Calculated properties

We ran rVV10 on Sc2SiGeSe6 [R3] (-4.5% biaxial strain in the (0001) plane) and found that its frequency of the lowest Γ-point optical mode (negative values denote imaginary frequencies) is 82.94 1/cm.
We ran r2SCAN meta-GGA on t-hafnium oxide (+3% uniaxial strain parallel to [001]) and found that its frequency of the lowest Γ-point optical mode (negative values denote imaginary frequencies) is 46.63 1/cm.
We ran MACE-MPA-0 (machine-learned potential) on Si<sub>2</sub>CGe [Fmm2] and found that its frequency of the lowest Γ-point optical mode (negative values denote imaginary frequencies) is 138.6 1/cm.
When Y6Zn3AlGa2 [Immm] (+3.6% uniaxial strain along [001], other dimensions held) is calculated with r2SCAN meta-GGA, the frequency of the lowest Γ-point optical mode (negative values denote imaginary frequencies) is 59.87 1/cm.
When Si5C [P3m1] (on the lattice of Ge5C) is calculated with DFT (PBEsol), the frequency of the lowest Γ-point optical mode (negative values denote imaginary frequencies) is 111.9 1/cm.
When GaBiSbInO<sub>6</sub> [R3] (under 2 GPa) is calculated with DFT (PBEsol), the frequency of the lowest Γ-point optical mode (negative values denote imaginary frequencies) is 92.69 1/cm, the average high-frequency dielectric constant is 5.952, the orientationally averaged refractive index in the long-wavelength limit is 2.440 and the birefringence Δn (n<sub>e</sub> − n<sub>o</sub>) is -0.115.
We ran HSE06 hybrid DFT on Al3Ga2Sb2As3 [Cm] (+0.5% biaxial strain in the (001) plane) and found that its frequency of the lowest Γ-point optical mode (negative values denote imaginary frequencies) is 57.92 1/cm.
We ran PET-OMAD-S (machine-learned potential) on Nb<sub>2</sub>TiSiC<sub>4</sub> [P3m1] and found that its frequency of the lowest Γ-point optical mode (negative values denote imaginary frequencies) is 81.42 1/cm.